r²SCAN gives hexagonal Hf4C2BiTe (space group P-6m2, hexagonal) an electronic density of states at the Fermi level N(EF) of 0.31 per eV per atom. r²SCAN gives Ca3Cu6P5 (space group Pmmn) an electronic density of states at the Fermi level N(EF) of 0.30 per eV per atom. r²SCAN gives tetragonal ZrPd2Pt5 (space group I4/mmm, tetragonal) an electronic density of states at the Fermi level N(EF) of 1.07 per eV per atom. r²SCAN gives tetragonal SrCuAgSi2 (space group I-4m2, tetragonal) an electronic density of states at the Fermi level N(EF) of 0.31 per eV per atom. r²SCAN predicts that SrLaRu2O6 (space group Pmn21) has an electronic density of states at the Fermi level N(EF) of 0.34 per eV per atom. r²SCAN predicts that rhombohedral Ni3VSeS3 (space group R3m, rhombohedral) has an electronic density of states at the Fermi level N(EF) of 0.32 per eV per atom. r²SCAN+rVV10 predicts that rhombohedral CaNi (space group R-3m, rhombohedral) has an electronic density of states at the Fermi level N(EF) of 0.67 per eV per atom. r²SCAN gives orthorhombic MgRu6Ga5 (space group Immm, orthorhombic) an electronic density of states at the Fermi level N(EF) of 0.79 per eV per atom.